First-principles data

We ran r²SCAN on hydrogen–vacancy complex (one H in V_O) in low-density amorphous InGaZnO₄ with ρ = 5.53 g/cm³ (charge state 0, H bonded to Ga (1.67 Å) and In (2.00 Å), closest O 2.46 Å away from H) (remark: a learned potential made the glass) and found that its Bader charge of H is -0.48 e.